Q: What does DFT-r2SCAN give for Sb on Ru's site in amorphous Ru50Ta50 (mean over sites) (remark: not checked against measurements; a learned potential made the glass; only 1 site gave a value; sites were chosen for an easy hop of the host's atom)?
A: The binding energy with an adjacent ruthenium vacancy, positive when binding is favorable is 0.49 eV and the energy barrier for hopping into an adjacent Ru vacancy is 0.94 eV.

Q: What does PBEsol on r²SCAN geometries give for Nb_Ru in a-Ru$_{50}$Ti$_{50}$ (average over sites) (remark: not checked against measurements; a learned potential made the glass; sites were chosen for an easy hop of the host's atom)?
A: The binding energy with an adjacent ruthenium vacancy, positive when binding is favorable is -0.16 eV.

Task: estimate the DFT-r2SCAN result for Zr on Ru's site in amorphous Ru50Ti50 (mean over sites) (remark: not checked against measurements; a learned potential made the glass; only 2 sites gave a value; sites were chosen for an easy hop of the host's atom).
Answer: binding energy with an adjacent ruthenium vacancy, positive when binding is favorable -0.11 eV

Task: estimate the PBEsol on r²SCAN geometries result for Hf_Ru in a-Ru$_{72}$B$_{28}$ (average over sites) (remark: not checked against measurements; a learned potential made the glass; some hops differ from the host atom's; only 1 site gave a value; sites were chosen for an easy hop of the host's atom).
Answer: binding energy with an adjacent ruthenium vacancy, positive when binding is favorable 0.22 eV

Q: What does PBEsol on r²SCAN geometries give for Zn_Ru in a-Ru$_{37}$Ta$_{37}$N$_{26}$ (average over sites) (remark: not checked against measurements; a learned potential made the glass; only 1 site gave a value; sites were chosen for an easy hop of the host's atom)?
A: The binding energy with an adjacent ruthenium vacancy, positive when binding is favorable is -0.24 eV.

Task: estimate the DFT-r2SCAN result for Ta_Ru in a-Ru$_{80}$P$_{20}$ (average over sites) (remark: not checked against measurements; a learned potential made the glass; sites were chosen for an easy hop of the host's atom).
Answer: binding energy with an adjacent ruthenium vacancy, positive when binding is favorable 0.18 eV and energy barrier for hopping into an adjacent Ru vacancy 0.60 eV